Calculated properties

According to DD-PBE0 on HSE06 geometries, Hf-site Si neighboring O-site N (Si_Hf–N_O) in ordered Hf0.5Zr0.5O2 [Pc] (polar orthorhombic phase, Hf and Zr in alternate (001) planes, charge 0, spin 1/2, on the O site with 2 Hf and 1 Zr at a mean 2.11 Å, about C1 symmetry, nucleus: Si with 4 O at 1.68 to 1.98 Å and 1 N at 1.83 Å, part of the defect, 1.83 Å from the atom with the most spin) (remark: this charge is never the stable one) has a spin-up minus spin-down electron count in the atom's Voronoi cell of -0.011 electrons.